Calculated properties

Compound & Symmetry & System & Functional & Result \\
\hline
ordered Sn0.5Ge0.5Se & - & isolated sheet & rev-vdW-DF2 & calculated direct band gap 1.299 eV \\
monoclinic HfVSe4 & Pc & - & DFT (PBEsol) & density of states N(E) averaged over approximately EF ± 0.4 eV 0.441 states/eV per atom; spin polarisation near the Fermi level 70.03 %; highest spin magnetic moment among all atomic sites 1.317 μ_B \\